orthorhombic AuC₄N₃ in Ima2, no. 46 by r²SCAN+D3(BJ) (remark: doubtful: it relaxed to a cell whose proportions differ from the given one's by over 8%) -> calculated band gap 3.41 eV
tetragonal MgAg₂TiSe₄ in I4̄, no. 82 by HSE06 -> calculated band gap 2.00 eV
MgNi2Al in P4/mmm, on the lattice of MgPt2Al by HSE06 -> calculated band gap 0.00 eV
Cd4Zn2Se2Te3S in P1 by HSE06 -> calculated band gap 1.62 eV
tetragonal La₂Rh₂AlSi in P4mm, no. 99 by PBEsol+DMFT -> calculated band gap 0.00 eV
hexagonal Na₃Ba₃P₂Sb in P6̄2m, no. 189 by DD-RSH-CAM -> calculated band gap 1.72 eV
orthorhombic La₂NiSn₃ in Pmm2, no. 25 by HSEsol -> calculated band gap 0.00 eV
monoclinic Zn₂SnTe₂Se₂ in P2, no. 3, external pressure of 4 GPa by HISS (remark: doubtful: the k-points may have missed a band edge, or a crossing of bands) -> calculated band gap 0.87 eV